{"formula": "a Si dangling bond (backed by two C and one N) with B in place of the Si near the interface of nitrided SiO2 on 4H-SiC(11-20)", "case": "0.7 Å into the 4H-SiC from interface 2", "xc": "HSE", "remark": "one site in one model", "net spin moment (charge state 0) [μB]": 0.00, "length of the B atom's shortest bond, to N (charge state 0) [Å]": 1.517, "intrinsic atomic orbital (IAO) charge of the B atom (charge state 0) [e]": 0.32}
{"formula": "amorphous In-Zn oxide (In:Zn = 2:1)", "case": "In atom (neighbours O at 2.09, 2.11, 2.16, 2.20 and 2.25 Å; nearest metal In at 3.20 Å; 3.62 Å from the defect) at an O vacancy with one H 3.6 Å away (charge 0; as H on metal; the missing O was bonded to 3 In; the metals nearest to the vacant site are In at 2.0 Å, In at 2.0 Å, In at 2.7 Å, In at 3.4 Å and In at 3.5 Å)", "xc": "LAK on r2SCAN geometries", "remark": "a learned potential made the glass; it may ionize in a larger cell; this form is never the stable one in HSE06", "net s spin on the atom (in its PAW sphere) [electrons]": 0.002, "net p spin on the atom (in its PAW sphere) [electrons]": 0.001, "net d spin on the atom (in its PAW sphere) [electrons]": 0.001}
{"formula": "amorphous InGaZnO4 surface with OH at an areal density of 6.9 nm⁻²", "case": "Ti atom (in C4H13N2OTi; bonded to O and 2 N, and to 2 O of the surface) of the adsorbed product of the step O-Ti(NMe2)3* + H2O → O-Ti(NMe2)2(OH)* + HNMe2 (earlier: Ti(NMe2)4 binds at O-H and loses NMe2 as HNMe2), at a coverage of 0.86/nm²", "xc": "PBEsol ΔSCF on r2SCAN+rVV10 geometries", "remark": "its lab check passed, but had no case like this; one small patch, and a learned potential made the glass; the surface is metastable, as it has a lower form; its calibration, in a metal, may not carry over; the product may have lower forms; less sure for a transition metal in a compound", "core-level Ti 2p3/2 binding energy (from the vacuum level of the adsorbate-free surface, calibrated to one measured line) [eV]": 461.14}
{"formula": "adsorbed TaCl5 on bare Ni(111)", "case": "molecular adsorption, coverage 1.20 nm⁻²", "xc": "rev-vdW-DF2", "shortest bond from adsorbate Ta to surface Ni [Å]": 2.38}